[PBEsol+DMFT] magnesium cobalt nickel oxide (Mg6CoNiO8) (space group No. 123): largest paramagnetic-state d-shell local moment at long times = 2.862 Bohr magnetons, instantaneous d-shell moment (maximum over sites) = 2.885 Bohr magnetons
[r2SCAN+D3(BJ)] Ti2Sn intermetallic (space group No. 139), neutral interstitial O atom, 27-atom host supercell: density of states N(E) averaged over approximately EF ± 0.4 eV = 0.822 states/eV per atom
[MACE-MPA-0 (machine-learned potential)] L12 GeNi3 (space group No. 221), Co atom occupying a Ge lattice site, substituted fraction x = 1/8: substitutional energy = 1.42 eV
[DFT (LDA)] TiFe6Sn6 intermetallic (space group No. 191), In atom occupying a Sn lattice site (site 1 of 3), substituted fraction x = 1/18 (remark: not the ground state): density of states N(E) averaged over approximately EF ± 0.4 eV = 0.986 states/eV per atom, spin polarization P close to the Fermi level = -25.52 %, net spin magnetization integrated over the cell = 38.78 Bohr magnetons, largest single-site spin moment (m_max) = 2.090 Bohr magnetons